DFT results

Task: estimate the DFT-PBE result for CuAu7 (Fm-3m).
Answer: formation energy from the elements 0.00 eV per atom

When CuGaTe2 (I-42d) is measured, a = 6.013, c = 11.92 Å (chalcopyrite) and the density is 5.99 g/cm³ (chalcopyrite).
Q: What does DFT-PBEsol give for chalcopyrite CuGaTe2 (I-42d)?
A: The unit-cell edge length a is 5.988 angstrom, the cell length c is 11.96 angstrom, the ρ_calc is 6.017 g/cc, the average nearest-neighbor distance is 2.567 angstrom and the shortest interatomic distance d_min is 2.542 angstrom.

Task: estimate the PW91 result for a two-dimensional structure of Bi1 Ga2 Sb1 Te6.
Answer: conduction band minimum below the vacuum level 4.56 eV

Task: estimate the DFT-r2SCAN result for the (100) surface of HfZrN (Pmn21) (6.5 Å film).
Answer: vacuum work function 3.15 eV